the gas-phase dissociation MoOCl3 → MoCl3 + O
functional: CCSD(T)//ωB97X-D3(BJ)
remark: not checked against measurements; some of this molecule's thresholds have a large triples correction
dissociation energy at 0 K: 6.14 eV

fcc Rh Σ5(001) twist GB with Mn solute, solute in place of Rh, solute density per area 2.77 nm⁻²
functional: PBEsol + Landauer transport
remark: the same calculation in r2SCAN missed its lab check on pure metals' clean boundaries; what a magnetic solute adds depends strongly on the functional; may not be converged
change in specific resistance relative to the clean grain boundary: 0.085 fΩ m²
resistance-area product: 0.506 fΩ m²
average electron reflection coefficient: 54.4 %
area-normalized Landauer conductance: 1.076 ×10¹⁵ S/m²

Ru in place of one Co atom 3.0 Å below the Co/Si-terminated CoSi(100) surface
functional: rev-vdW-DF2
remark: this method missed its lab check on pure metals; the clean slab may be magnetic
incorporation energy of Ru in place of Co with respect to crystalline Ru and ferromagnetic crystalline Co: 0.25 eV

amorphous Al$_2$O$_3$ surface with an OH density of 7.2 nm⁻², reaction SiH3Cl → SiH3* + Cl*, supercell area 1.11 nm², p$_{gas}$ = 10 Pa
functional: transition-state theory on ωB97M-V//r²SCAN+rVV10
remark: r2SCAN+rVV10 missed its lab check on sticking probabilities; a lower path may exist; includes a surface proton's move; one patch of a glass that a learned potential made; the slab has a lower form; with estimated vibrations
log10 of the first-order rate constant for reaction of the adsorbed species, in s⁻¹, at 250 °C: 0.0

monoclinic HfO2 [P21/c], interstitial H next to interstitial O, charge 0, spin 1/2, about C1 symmetry, nucleus: O with 3 Hf at 2.03 to 2.11 Å, 2.35 Å from the atom with the most spin
functional: DFT-HSE06
remark: this charge is never the stable one
¹⁷O Fermi contact term: -25.6 MHz
oxygen-17 anisotropic hyperfine constant b, defined by A∥ = a + 2b: -12.9 MHz
¹⁷O quadrupole coupling constant: 1.06 MHz
asymmetry parameter η: 0.34
N↑ − N↓ in the atom's Voronoi cell: 0.073 electrons
atomic s spin population ρ$_s$ (PAW sphere): 0.004 electrons

amorphous In-Ga-Zn oxide (In:Ga:Zn = 2:1:2), O atom (bonded to 2 In, 1 Ga and 1 Zn at 1.95 to 2.26 Å), defect-free, quenched sample 3
functional: r²SCAN with semicore states
remark: such values missed their lab check; a learned potential made the glass
¹⁷O quadrupolar coupling constant C_Q: 2.40 MHz

polar orthorhombic (Pca21) ZrO2 with Y on 6.25% of the cation sites, Ce on 3.12% of the cation sites and compensating vacancies on 1.56% of the O sites, stress-free, one quasi-random Zr29Y2CeO63 cell, uniform polarization reversal with oxygen crossing the cation planes, through Pbcm
functional: HSE06 on r²SCAN+rVV10 geometries
remark: not checked against measurements
switching barrier E$_b$: 161.6 meV per formula unit

gas-phase reaction Mo(NMe2)6 + H2O → Mo(NMe2)5(OH) + HNMe2
functional: PBE0-D3(BJ)
remark: not checked against measurements
ΔH_298K for the reaction: -15.7 kJ mol⁻¹
entropy of reaction at 298 K and 1 bar: 63 J/(mol K)

transition state of the gas-phase oxidative addition Mo(CH2CHCH2)Cp(CO) + Si2H6 → Mo(CH2CHCH2)(SiH3)2Cp(CO), elementary reaction 1 of 2 in the spin-singlet route
functional: ωB97X-D3(BJ)
abs(ν$_{imag}$): 295 cm⁻¹
Hirshfeld charge of the first reactant fragment: 0.03 e

process e⁻ + AlH(SH) → AlH⁻ + SH (DEA, gas phase)
functional: CCSD(T)//ωB97X-D3(BJ)
remark: not checked against measurements
thermochemical threshold E$_{th}$(0 K): 2.38 eV

non-crystalline In–Ga–Zn oxide with [In]:[Ga]:[Zn] = 2:2:1, In atom (bonded to 6 O at 2.08 to 2.26 Å), pristine, quenched model 5
functional: LAK on r²SCAN geometries
remark: such values missed their lab check, which had only other elements; a learned potential made the glass
indium-115 quadrupolar coupling C_Q: 160 MHz

Ti(CH3CH(CH3)O)(CH3C(CH3)O) adsorbed on Si-terminated C54-TiSi2(111)
functional: optB88-vdW//rev-vdW-DF2
remark: the same calculation in rev-vdW-DF2 missed its lab check
E$_{form}$ using solid Ti and CH$_4$, H$_2$O and H$_2$ gases as references: 1.14 eV

LaPdCd2 [Cmcm], r2SCAN structure, axes a < c < b
functional: DFT-HSE06
ballistic-limit conductance per cross-sectional area, current crossing the (111) plane: 0.403 ×10¹⁵ S/m²

otherwise H-terminated Si(111), band of the symmetric Ge-H stretch of GeH3 bonded to Si (one mode per cell) at the reacting site after the step GeH4(g) → GeH3* + H* (at two neighbouring top atoms (bare Si and bare Si)), cell covering 1.2 square nanometres
functional: r²SCAN+rVV10
remark: not checked against measurements; this method's intensities are noisy on Si and Ge, and weak ones by twofold or more; the product may have lower forms
integrated IR absorption intensity per cell, polarised along the surface normal: 31 km/mol

Al [Fm-3m], pair of substitutional copper (replacing aluminum) and interstitial oxygen atoms, 108-site cell, d$_{pair}$ = 3.33 Å, 2 host neighbors in common, CN(O–Al) = 4
functional: RPBE on rescaled r²SCAN geometries
remark: not checked against measurements; takes r2SCAN's k-mesh correction, which is too large for this functional; may not be converged with the k-mesh
binding energy (positive for attraction): 0.034 eV

Sn_Pd defect 1.9 Å below the Pd(100) surface
functional: BEEF-vdW on rescaled rev-vdW-DF2 geometries
remark: the same calculation in rev-vdW-DF2 missed its lab check on pure metals
ΔE$_{sub}$ for host + α-Sn(s) → Sn-substituted host + Pd(s): -2.34 eV
energy change on moving the impurity to this site from an equivalent site 3.9 Å below the surface: -0.09 eV